[r²SCAN] IrO2 (No. 136), rutile-type, (110)[001] shear, all other stress components relaxed (remark: past the first instability in r2SCAN): distance between the Ir-O neighbours that the load stretches most (at 31.5% shear strain) = 2.144 Å, distance between the Ir-O neighbours that the load stretches most (at 33.9% shear strain) = 2.187 Å, distance between the Ir-O neighbours that the load stretches most (at 35% shear strain) = 2.213 Å, distance between the Ir-O neighbours that the load stretches most (at 36.8% shear strain) = 2.265 Å, distance between the Ir-O neighbours that the load stretches most (at 38.5% shear strain) = 3.125 Å